DFT results

r²SCAN predicts that a Ga atom (bonded to 4 O; 3.72 Å from the defect) at an O vacancy (charge 0; the missing O was bonded to 1 Ga and 2 Zn; nearest metals Ga at 1.4 Å, Zn at 1.8 Å, Zn at 1.9 Å, Ga at 2.9 Å and Ga at 3.0 Å) in amorphous InGaZnO4 (cooled at 3 K/ps) (remark: such values missed their lab check; a learned potential made the glass) has a ⁷¹Ga C_Q of -10.2 MHz and a quadrupolar asymmetry parameter η$_Q$ of 0.63.